First-principles data

[HSE] ScGe2SbTe5 in P3m1: calculated minimum direct band gap = 0.697 eV, hole eff. mass (directional harmonic avg.) = 0.154 m_e